* CrVHfN3 (space group I4mm): DFT-PBEsol (remark: doubtful) density 9.225 g/cm³, mean distance to the nearest neighbour 2.005 Å, lattice constant a 3.026 Å, lattice constant c 12.72 Å, mean distance from the V site to its 6 nearest neighbours 2.132 Å
* tetragonal ordered AlAs$_{0.5}$P$_{0.5}$ (space group No. 115): DFT-PBE volume 22.1 Å³/atom